reaction Rh(MeCp)(chd)* → Rh(MeCp)* + chd* on Rh(211) precovered with 7.9 O per nm², 1.78 nm² cell, chd: 1,3-cyclohexadiene
functional: rev-vdW-DF2
remark: this method missed its lab check on clean surfaces' barriers; the barrier may be too high, as the path starts above the reactants' lowest state; the surface itself rearranges; the layer rearranges into a higher form than its reference, and a lower one may exist; it binds differently on the clean surface; the clean surface's value is doubtful
difference in gas-referenced transition-state energy between the covered and clean surfaces (covered − clean): 2.79 eV

GaEt3 adsorbed on bare rutile TiO2(110), associative (non-dissociative) adsorption at 0.87 nm⁻²
functional: HSE06-D3//r²SCAN+rVV10
remark: not checked against measurements; depends on the slab's thickness; at best metastable, as a reacted form is lower in r2SCAN+rVV10
adsorption energy E_ads (negative = exothermic): -1.50 eV

tetragonal P42/nmc Hf₀.₅Zr₀.₅O₂ with K substituting 6.25% of the cation sites and charge-compensating vacancies on 4.69% of the O sites, fully relaxed, single Hf₁₅Zr₁₅K₂O₆₁ SQS
functional: GGA-PBEsol
remark: the same calculation in r2SCAN+rVV10 missed its lab check; the tetragonal cell is distorted, and is tetragonal only on average
average clamped static dielectric constant: 38.3
minimum principal value of the static relative permittivity tensor at fixed strain: 25.0
median principal value of the static relative permittivity tensor, constant strain: 30.6
largest eigenvalue of the static dielectric tensor at fixed strain: 59.4

amorphous multicomponent oxide with In, Ga and Zn cations in a mole ratio of 10:1:1, O atom (bonded to 3 In and 1 Zn; 2.78 Å from the defect) at an O vacancy (charge +2; the missing O was bonded to 2 In and 1 Zn; nearest metals Zn at 1.7 Å, In at 2.5 Å, In at 2.6 Å, In at 3.4 Å and In at 3.5 Å)
functional: r²SCAN
remark: such values missed their lab check; a learned potential made the glass
¹⁷O C_Q: -2.97 MHz
electric field gradient asymmetry parameter: 0.19

TS2 of the aqueous Si(OSiH₃)(OH)₂-OSiH₃ + H2O reaction (Si–O cleavage, cluster model of SiO₂), 2 further explicit waters, in pure water, associative path; at this point: H transfer
functional: ωB97M-V/SMD//B3LYP-D4
bond order (Wiberg) of the Si–O linkage to the departing fragment: 0.56
central Si atomic charge (IAO): 1.88 e
net atomic charge of the leaving O from IAO population analysis: -1.05 e

bare β-Si₃N₄ (0001) surface, Cl atom (bonded to Si of the surface) of reacted SiHCl3 (split into Cl2HSi (on N and Si) and Cl (on Si)), surface concentration Γ = 0.67 nm⁻²
functional: PBEsol ΔSCF on r²SCAN+rVV10 geometries
remark: its lab check passed, but had no case like this; the surface is metastable, as it has a lower form; other products may be lower
EB(Cl 2p3/2) (adsorbate-free surface E_vac = 0, calibrated to one experimental line): 205.07 eV

elementary step CHNH* → CH* + NH* on NiAl(110) (Al/Ni termination) precovered with 5.3 Al(CH₃) per nm², in-plane cell area 0.94 nm²
functional: rev-vdW-DF2
remark: not checked against measurements; an adsorbed state may be short-lived
ΔrE for separately adsorbed species: -0.03 eV

vacancy on an O site with H incorporated, near the interface of Al₂O₃ on In₀.₅Ga₀.₅As(001) with As termination, 1.0 Å from the upper As-terminated (001) face of In₀.₅Ga₀.₅As, interface 1, into amorphous Al₂O₃
functional: HSE
remark: one site in one model; includes a wider rearrangement of the stack; not checked against measurements
EB for H relative to H_i 5.0 Å into a-Al₂O₃ (EF at In₀.₅Ga₀.₅As VBM, EB > 0 bound): -0.05 eV
Eb,H (positive if bound) w.r.t. interstitial H 5.0 Å into amorphous Al₂O₃ at EF = In₀.₅Ga₀.₅As mid-gap: -0.57 eV
hydrogen binding energy relative to the interstitial 5.0 Å inside amorphous Al₂O₃, with the Fermi level at the In₀.₅Ga₀.₅As conduction band minimum (positive if bound): -1.00 eV

Al1 N1, iron atom occupying an aluminum lattice site, charge +1, spin 2, about C3v symmetry, nucleus: Al with 4 N at 1.87 to 1.90 Å, 3.14 Å from the atom with the most spin, mean of 6 alike
functional: HSE
atomic spin population (Voronoi partitioning): 0.012 electrons
local s-channel spin population (PAW-sphere projection): 0.002 electrons
Np↑ − Np↓ in the atom's PAW sphere: 0.004 electrons
d-orbital spin population in the atom's PAW sphere: 0.003 electrons

amorphous HfO₂ with 6.7 OH groups/nm², Si atom (bonded to 4 I, and to 2 O of the surface) of intact adsorbed SiI4, surface concentration Γ = 0.84 nm⁻²
functional: r²SCAN ΔSCF on r²SCAN+rVV10 geometries
remark: its lab check passed, but had no case like this; one small patch, and a learned potential made the glass; at best metastable, as a reacted form is lower
EB(Si 2p3/2) (adsorbate-free surface E_vac = 0, calibrated to one experimental line): 107.01 eV

the reaction AlH2(Cp)* → AlH2* + (Cp)* on Al-terminated D023-ZrAl3(110)
functional: harmonic transition-state theory on r²SCAN+rVV10//rev-vdW-DF2
remark: the same calculation in rev-vdW-DF2 missed its lab check on barriers
lg(k_fwd/s⁻¹) at 200 °C: 6.4
lg(k_fwd/s⁻¹) at 300 °C: 7.5
lg(k_fwd/s⁻¹) at 400 °C: 8.3
log10 of the reverse rate constant in s⁻¹ at 300 °C, per site at unit coverages: 10.6
log10 of the reaction probability per incident gas molecule at 300 °C: 0.0

amorphous Ni₅₀Ta₅₀ with one Ni atom replaced by Zr, averaged over sites
functional: PBEsol on r²SCAN geometries
remark: not checked against measurements; a learned potential made the glass; only 2 sites gave a value
substitution energy with bulk Zr and bulk Ni as reference states: 1.23 eV

(101) surface of α-cristobalite SiO₂ with 4.9 Q³ silanols/nm², band of the O-H stretch of OH bonded to Ru (one mode per cell) at the reacting site after the step O-Ru(C5H5)* + H2O → O-Ru(OH)* + CpH (earlier: RuCp2 binds at O-H and loses Cp as CpH), in-plane cell area of 1.6 nm²
functional: r²SCAN+rVV10
remark: such values missed their lab check in r2SCAN+rVV10; the product may have lower forms
ν̃_harm: 3727 cm⁻¹
anharmonic wavenumber ν̃_anh (Morse approximation): 3534 cm⁻¹
harmonic wavenumber ν̃ of the deuterated analogue (D instead of H): 2713 cm⁻¹

4H-SiC (P63mc) doped with 7.6×10²⁰ cm⁻³ Mn (1.56% of the Si sublattice), periodically repeated neutral dopants, k site coordinated by 4 C, r2SCAN lattice constants of the pristine host, site symmetry 3m, no SOC
functional: LAK on r²SCAN geometries
remark: not checked against measurements; another form is close in energy, and other methods may prefer it
computed mean position of the second-lowest majority-spin-channel impurity band within the gap with respect to the valence-band top: 1.67 eV
computed onset of the second-lowest majority-spin impurity band in the band gap above the VBM: 1.59 eV
computed upper edge of the second-lowest majority-spin in-gap impurity band relative to the VBM: 1.75 eV
filling fraction of the second-lowest in-gap impurity band in the majority-spin channel: 0.0 %
percentage of the second-lowest majority-spin gap impurity band residing on the Mn atom: 54 %
contribution from atoms neighbouring the Mn impurity to the second-lowest-lying majority-spin defect band in the gap: 23 %

conversion of NH₂OH and GeH(OH)₂(SiH₃) to GeH(OH)₂(ONH₂) and SiH₄ in an aqueous medium, un-ionized molecules at 1 M in pure water, without explicit solvation
functional: r²SCAN-D4/SMD//B3LYP-D4
remark: checked against only a few measurements
reaction Gibbs energy ΔrG at 25 °C: -29.6 kJ mol⁻¹

H interstitial in amorphous In-Mg-O (In:Mg = 5:1), 145-atom model no. 1
functional: HSE06 + transition-state theory with r²SCAN prefactors
remark: a learned potential made the glass; the activation energy is too high, to judge by measurements on In-Ga-Zn oxides
activation energy of diffusion for the defect in the +1 charge state, 100–400 °C: 1.24 eV
log10 of the pre-exponential factor of the diffusion coefficient in cm²/s, q = +1, from 100 to 400 °C: -2.4